{"formula": "AuZn2Ga2", "sg": "Ccc2, No. 37", "case": "using the AuZn2Sn2 cell parameters", "xc": "PBEsol+D3(BJ)", "calculated band-gap energy [eV]": 0.0}
{"formula": "PbCuO2", "sg": "P4/mmm, No. 123", "xc": "PBE", "ΔEf [eV/atom]": -0.7}
{"formula": "BAs", "case": "sheet", "xc": "PET-OMat-S (machine-learned potential)", "ΔEf [eV/atom]": 0.4}
{"formula": "SrAl2SnO6", "sg": "P4/mmm, No. 123", "xc": "r2SCAN", "remark": "doubtful", "electronic DOS in a window of about ±0.2 eV centered on the Fermi energy [states/eV per atom]": 0.120}
{"formula": "Pb2ZrSnO6", "sg": "Amm2", "case": "-0.75% biaxial strain in the (100) plane", "xc": "PBEsol", "unit cell dimension a [angstrom]": 4.149, "b lattice parameter [angstrom]": 8.148, "c-axis length [angstrom]": 8.241, "D_calc [g/cm^3]": 8.587, "mean nearest-neighbor separation [angstrom]": 2.131, "minimum first-shell distance around O [angstrom]": 1.991}
{"formula": "Ga2TeSe", "sg": "R3m, No. 160", "case": "at p = 2 GPa", "xc": "MACE-MPA-0+D3(BJ) (machine-learned potential)", "remark": "without LO-TO splitting", "highest Γ-point phonon frequency [cm^-1]": 282}
{"formula": "Zr2HfCN2", "sg": "I4/mmm, No. 139", "xc": "PBEsol", "ΔEf [eV/atom]": -1.7}
{"formula": "YLuSi2O7", "sg": "C2", "case": "+0.8% biaxial strain in the (001) plane", "xc": "vdW-DF2", "remark": "doubtful", "harmonic mean of the directional hole effective masses [m_e]": 2.598}
{"formula": "Pb8S3Se5", "sg": "Pmmm, No. 47", "xc": "r2SCAN", "calculated lowest direct band-gap energy E_dir [eV]": 0.587}
{"formula": "gallium niobate", "sg": "P-4m2, No. 115", "xc": "MACE-MPA-0+D3(BJ) (machine-learned potential)", "remark": "without LO-TO splitting", "highest Γ-point phonon frequency [cm^-1]": 673}
{"formula": "CaMg2PBi", "sg": "P3m1, No. 156", "case": "+3.6% biaxial strain in (11-20), no Poisson relaxation", "xc": "PBEsol", "remark": "doubtful: the gap is so narrow that the bands may be inverted", "effective mass of electrons [m_e]": 0.09}
{"formula": "V3CrO8", "sg": "C2/m", "xc": "PBE", "ΔEf [eV/atom]": -2.3}
{"formula": "AuCuMg2Si2", "sg": "F222, No. 22", "xc": "PBEsol", "volume [Å3/atom]": 16}
{"formula": "rutile titania", "sg": "P42/mnm, No. 136", "xc": "GFN1-xTB (tight binding)", "arithmetic mean of the Voigt and Reuss shear moduli [GPa]": 87.84, "Hill-averaged Young's modulus [GPa]": 219.3, "total energy with respect to the P3121 structure [meV/atom]": -118.0, "polycrystalline Poisson's ratio ν (Hill average)": 0.248, "measured": "shear modulus 113.1 GPa (rutile), Young's modulus 283 GPa (rutile, ceramic), Poisson's ratio 0.27 (rutile)"}
{"formula": "SnWO5", "sg": "Pm, No. 6", "case": "+1% biaxial strain in (001), no Poisson relaxation", "xc": "PBEsol", "remark": "doubtful", "effective mass of electrons [m_e]": 0.46}
{"formula": "AgBiO2", "sg": "P63/mmc", "xc": "SevenNet-l3i5 (machine-learned potential)", "volume [Å3/atom]": 19}
{"formula": "Sn2HfNbO6", "sg": "P4/mmm", "xc": "MACE-MPA-0 (machine-learned potential)", "volume [Å3/atom]": 14}
{"formula": "Zr4CSb4", "sg": "I4/mmm, No. 139", "xc": "PBEsol", "volume [Å3/atom]": 30}
{"formula": "Cd3S2Se", "sg": "I-4m2", "xc": "PET-MAD-S 1.6 (machine-learned potential)", "volume [Å3/atom]": 26}
{"formula": "Ni6MnS8", "sg": "Fm-3m, No. 225", "xc": "PBE", "magnetization M [μ_B/atom]": 0.2}
{"formula": "CrN", "sg": "I4/mmm", "xc": "optB86b-vdW", "magnetization M [μ_B/atom]": 0.0}
{"formula": "HfZrTi2Mo2N6", "sg": "Pm", "case": "+2% biaxial strain in the (001) plane", "xc": "PET-OMAD-S (machine-learned potential)", "volume [Å3/atom]": 10}
{"formula": "AlBAs2", "sg": "P-3m1, No. 164", "xc": "PBEsol", "remark": "doubtful: it includes the strain energy of another functional's geometry", "ΔEf [eV/atom]": 0.2}
{"formula": "In5GaTe2Se4", "case": "freestanding sheet, +3% in-plane biaxial strain", "xc": "PBEsol", "calculated lowest direct band-gap energy E_dir [eV]": 1.103}